According to r2SCAN, amorphous WN with one W atom replaced by Rh (site average) (remark: not checked against measurements; a learned potential made the glass; some hops end in hardly any well; sites were chosen for an easy hop of the host's atom) has a barrier to hop into a neighbouring W vacancy of 0.82 eV.
At the RPBE on r2SCAN geometries level, amorphous WN with one W atom replaced by Na (site average) (remark: not checked against measurements; a learned potential made the glass; only 1 site gave a value; sites were chosen for an easy hop of the host's atom) shows a barrier to hop into a neighbouring W vacancy of 0.18 eV and an activation energy of the vacancy hop relative to W's own (barrier difference less binding) of -1.18 eV.
At the PBEsol on r2SCAN geometries level, amorphous W₂C with one W atom replaced by Mg (site average) (remark: not checked against measurements; a learned potential made the glass; only 1 site gave a value; sites were chosen for an easy hop of the host's atom) shows a barrier to hop into a neighbouring W vacancy of 0.37 eV and an activation energy of the vacancy hop relative to W's own (barrier difference less binding) of 0.00 eV.
At the RPBE on r2SCAN geometries level, amorphous W₂C with one W atom replaced by Na (site average) (remark: not checked against measurements; a learned potential made the glass; some hops end in hardly any well; only 2 sites gave a value; sites were chosen for an easy hop of the host's atom) shows a barrier to hop into a neighbouring W vacancy of 0.16 eV and an activation energy of the vacancy hop relative to W's own (barrier difference less binding) of -0.62 eV.
According to PBEsol on r2SCAN geometries, Ag on W's site in amorphous WN (mean over sites) (remark: not checked against measurements; a learned potential made the glass; only 2 sites gave a value; sites were chosen for an easy hop of the host's atom) has a barrier to hop into a neighbouring W vacancy of 0.08 eV.